alpha-quartz SiO2 (space group P3221), S on O's site next to interstitial O, charge +1, spin 1/2, about C1 symmetry by r2SCAN on HSE06 geometries -> net spin on all the O atoms 0.34 electrons, net spin on all the S atoms 0.66 electrons, net spin on all the Si atoms 0.00 electrons
m-zirconium oxide, Tc dopant on a Zr site (Tc_Zr), Q = -1, S = 1, ~C1 by hybrid DFT (HSE06) -> net spin on all the O atoms 0.27 electrons, net spin on all the Tc atoms 1.70 electrons, net spin on all the Zr atoms 0.02 electrons
rutile titania, Rh dopant on a Ti site (Rh_Ti), q = 0, S = 1/2, ~C_2h by PBEsol on HSE06 geometries -> net spin on all the O atoms 0.48 electrons, net spin on all the Rh atoms 0.52 electrons, net spin on all the Ti atoms 0.00 electrons
cubic yttrium(III) oxide, Zn dopant on an Y site (Zn_Y), net charge -2, electron spin 1/2, host Y site with 6 bonds to O averaging 2.28 Å, symmetry close to C1 by r2SCAN on HSE06 geometries (remark: this charge is never the stable one) -> net spin on all the O atoms 0.39 electrons, net spin on all the Y atoms 0.27 electrons, net spin on all the Zn atoms 0.34 electrons
tetragonal SrTiO3 (space group I4/mcm), Os on Ti's site, charge +1, spin 3/2, about C1 symmetry by hybrid DFT (HSE06) (remark: some of the distortion may be the host's own) -> net spin on all the O atoms 0.98 electrons, net spin on all the Os atoms 1.94 electrons, net spin on all the Sr atoms 0.01 electrons, net spin on all the Ti atoms 0.07 electrons
ZnO (zinc(II) oxide), Pd dopant on a Zn site (Pd_Zn), 0 charge state, spin-1, near-Cs symmetry by hybrid DFT (HSE06) -> net spin on all the O atoms 0.56 electrons, net spin on all the Pd atoms 1.41 electrons, net spin on all the Zn atoms 0.03 electrons